At the RPBE level, the NdZnGa (0001) surface (space group P63mc) (remark: on the Nd side of (0001), with the saddle 0.57 eV below the gas) shows a RPBE energy barrier for dissociative chemisorption of N2(g) of 0.00 eV.
According to VASP (PBEsol), GaAs containing 1×10¹³ Ge atoms/cm³ and strained by +0.3% (remark: the next with an even envelope) has an energy splitting to the next level of 9.98 meV.
At the r2SCAN level, the (110) surface of NaLiPtSn (space group F-43m) shows an E_vac − E_F of 3.28 eV.
According to our DFT code (r2SCAN), the La–Si–GaP(110) junction with 3 atomic planes of Si has an electron SBH of 1.23 eV.
At the r2SCAN level, the H_i defect in PaAl4 (space group Imma) shows a H binding energy (one added atom) of 0.05 eV, a relaxation volume of one H interstitial of 0.7 Å³ and a M_tot(host cell + one H atom) − M_tot(host cell) of 0.00 Bohr magnetons.
At the r2SCAN level, Y2Al3C3N (space group P-6m2) shows a net magnetic moment μ of 0.00 Bohr magnetons per atom.
According to r2SCAN+rVV10, Sr2Pb2Ti3O10 (space group Fmm2) has an atomic volume of 12.8 Å³ per atom.
According to r2SCAN, LuPtP (space group P-6m2) has a net magnetic moment μ of 0.00 Bohr magnetons per atom.
At the r2SCAN level, HfO2: the (−111) surface of monoclinic HfO2 with 1 N, 1 O and 2 H added, structure dd53fe shows a ΔE vs. initial structure of -0.32 eV.
At the r2SCAN+rVV10 level, TlGeS (space group P-3m1) shows a net magnetic moment μ of 0.00 Bohr magnetons per atom.
At the DFT code (r2SCAN, Freysoldt) level, the Ge point defect in the Al39Ga9N48 host shows an energy depth of the (+/−) defect level of 0.223 eV, a U parameter of the defect centre of -0.341 eV and an optical ionization energy of 1.85 eV.
According to r2SCAN, CeCo2Ge2 (space group I4/mmm) has an atomic volume of 16.5 Å³ per atom.